Simulation summary

Q: What does DFT-r2SCAN give for an In atom (neighbours O at 2.09, 2.12, 2.15, 2.17 and 2.21 Å; nearest metal Ga at 3.00 Å; 2.11 Å from the defect) at an O vacancy (charge +1; the missing O was bonded to 1 In, 1 Ga and 2 Zn; nearest metals Ga at 1.6 Å, In at 2.1 Å, Zn at 2.5 Å, Zn at 2.5 Å and Zn at 3.7 Å) in amorphous InGaZnO4 (cooled at 3 K/ps) (remark: not checked against measurements; a learned potential made the glass; this method's Ga and In couplings were 30 to 70% too small in two measured radicals; the isotropic part lacks core polarization; this form is never the stable one in HSE06)?
A: The A_iso(¹¹⁵In) is 296 MHz, the weakest principal hyperfine coupling to the indium-115 nucleus is 277 MHz, the middle eigenvalue of the In-115 hyperfine matrix (ordered by magnitude) is 278 MHz and the A_max(¹¹⁵In) (hyperfine principal value of largest magnitude) is 334 MHz.